[RPBE] Re substituting for Mo at the Σ9 (114)[1-10] symmetric tilt grain boundary in bcc Mo, one Re atom per 0.21 nm² of boundary, pulled along its normal at 0 K with the lateral lattice held, 36-site bicrystal 4.5 Å across at its narrowest with boundaries 14 Å apart (remark: not checked against measurements; usually a few % past an instability): ideal tensile strength (ITS, max. normal stress) = 28.8 GPa